Computed values

compound & symmetry & functional & remark & energy relative to the composition-weighted average of Ir$_{7}$Cd and Ir$_{7}$Al in their Fm$\bar{3}$m forms [meV atom⁻¹] \\
\hline
orthorhombic CdAl$_{2}$Ir$_{21}$ & Immm & hybrid DFT (HSE06) & doubtful: it includes the strain energy of another functional's geometry & -13.39 \\